When Ba4Ta2WO12 (R-3m) is calculated with DFT-HSE06, the computed least direct gap is 3.96 eV. We ran r²SCAN+rVV10, for the best-conducting or the mean polarisation on HgI4 (P-4m2) and found that its energy of the lowest plasmon for the best-conducting or the mean polarisation is 2.31 eV. We ran DFT-r2SCAN on LiRu2B2 (I41/amd) and found that its volume is 9.9 Å³/atom. When ScBaBr5 (C2/c) is calculated with DFT-HSE06, the computed least direct gap is 3.80 eV. We ran DFT-r2SCAN on Hf2BBi (P6_3/mmc) and found that its net magnetic moment is 0.00 μB/atom. When Cu2Tl3Te6 (I4/mmm) is calculated with r²SCAN+rVV10, the density is 7.53 g/cm³, the cohesive energy is 2.91 eV/atom and the states at Fermi level is 0.482 per eV per atom. When Tb2AsO8P (Pc) is calculated with DFT-r2SCAN, the shear modulus is 61 GPa and the Young's modulus is 159 GPa. We ran DFT-r2SCAN on BaPd2Al2 (I4/mmm) and found that its density is 6.11 g/cm³, its energy above competing phases is 65 meV/atom, its cohesive energy is 4.18 eV/atom and its states at Fermi level is 0.46 per eV per atom. When Ta2Hg2O7 pyrochlore is calculated with DFT-r2SCAN, the static dielectric constant is 119.6. We ran r²SCAN+D4 on LaIO4 (Pc) (remark: without LO-TO splitting) and found that its highest zone-center phonon frequency is 811 cm-1. When Li2Tm3PS4 (R3m) is calculated with DFT-r2SCAN (remark: 4f levels left out), the computed band gap is 1.24 eV. We ran r²SCAN, averaged at 300 K on alpha-quartz SiO2 (P3_221) and found that its mean hole mass is 4.84 mₑ. When Cd2RuC6N6 (P-31m) is calculated with r²SCAN+rVV10, the computed band gap is 3.18 eV. We ran phonons alone in r²SCAN, at 300 K on Cu (Fm-3m) and found that its mean free path of electrons at 300 K is 40.1 nm. We ran r²SCAN+rVV10 on ZrBr (R-3m) and found that its width of the hyperbolic range of photon energy is 0.00 eV, its chroma C* is 8, its lightness L* is 66, its redness a* is -1, its yellowness b* is -8 and its share of sunlight that a flat surface absorbs is 65 %. When SnTiO4 (Cmm2) is calculated with DFT-r2SCAN, the energy above competing phases is 24 meV/atom.